{"compound": "BeCuP", "space_group": "P4/nmm, No. 129", "method": "PET-OMat-S (machine-learned potential)", "remark": "without LO-TO splitting", "top optical phonon [cm-1]": 532}